Computed values

Crystal & Symmetry & Theory & Result \\
\hline
IrSbS & Pca21 & r²SCAN & hole effective mass along [010] 0.64 m₀; hole effective mass along [100] 0.68 m₀; hole mass parallel to the c-axis 0.88 m₀ \\
La2TaIr3Si4 & P-4m2 & r²SCAN & Im ε$_{inter}$ at ħω = 3 eV 13; Im ε$_{inter}$ at ħω = 5 eV 9.7 \\